Simulation summary

compound, space group, case, functional, remark, result
cubic PbZrO3, Pm-3m, -, TASK, doubtful, hole effective mass (harmonic mean over directions) 1.581 mₑ
SnZr5N8, R-3m, -, DFT-PBEsol, -, hole effective mass (harmonic mean over directions) 0.593 mₑ
SnZrO3, P4mm, -, DFT-PBEsol, -, hole effective mass (harmonic mean over directions) 0.502 mₑ; energy relative to the Pm-3m phase -99.22 meV per atom
Ta3VO10, Pm, -, DFT-r2SCAN, -, hole effective mass (harmonic mean over directions) 2.419 mₑ
ordered Sn0.25Si0.75O2, Immm, -3% biaxial strain in the (001) plane, DFT-PBEsol, -, hole effective mass (harmonic mean over directions) 1.394 mₑ
marcasite-type OsP2, -, -, WC, doubtful, hole effective mass (harmonic mean over directions) 0.951 mₑ
T-YTaO4, I41/a, -, DFT-PBEsol, doubtful, hole effective mass (harmonic mean over directions) 1.921 mₑ
KNbCl6, F-43m, -, MS2, doubtful, hole effective mass (harmonic mean over directions) 1.662 mₑ